First-principles data

Q: What does PBEsol give for the rutile modification of TiO$_2$ ((100) film at +1% biaxial strain, space group Pnn2) (remark: not checked against measurements)?
A: The lowest non-acoustic phonon frequency at the gamma point (24-atom cell, LO-TO splitting omitted) is 22 cm-1 and the highest Γ-point optical phonon frequency (24-atom cell, without LO-TO splitting) is 792 cm-1.

Task: estimate the PBEsol result for LaGaO$_3$ crystallized in a perovskite lattice (stress-free, space group Pnma) (remark: not checked against measurements).
Answer: lowest non-acoustic phonon frequency at the gamma point (20-atom cell, LO-TO splitting omitted) 77 cm-1 and highest Γ-point optical phonon frequency (20-atom cell, without LO-TO splitting) 680 cm-1